Computed values

Crystal	Functional	ΔHf [eV/atom]
danburite (CaSi2B2O8)	PBE+D3	-2.81